Calculated properties

r2SCAN gives migration of the F interstitial in Mo3Si (Pm-3n, #223) (F surrounded by 3 Mo and 2 Si at the rate-determining saddle point for three-dimensional diffusion) a minimum F-Mo distance of 2.05 Å, a minimum F-Si distance of 2.35 Å, a distance from F to the nearest ideal Mo lattice site of 1.73 Å and a jump length of F of 1.53 Å. r2SCAN gives F at the Σ5 (210)[001] symmetric tilt grain boundary in bcc Mo (substituting for Mo, 1.13 solute atoms per nm²) a minimum F-Mo distance of 2.22 Å, a net atomic charge of the F solute from Bader analysis of -0.82 e and a grain boundary expansion relative to the clean boundary, measured along the boundary normal of -0.06 Å.